First-principles data

crystal  symmetry  system  functional  migration energy for three-dimensional diffusion [eV]
BaCuScTe<sub>2</sub>Se  Cmcm  migration of the Cu interstitial, ion charge: 1, path: the easiest that leads in all three directions  r2SCAN+rVV10 on a learned potential's paths  1.21
Ag2CdSiSe2S2  C2  Ag migration by the vacancy mechanism, charge: 1, path: the easiest that leads in all three directions  r2SCAN on a learned potential's paths  1.06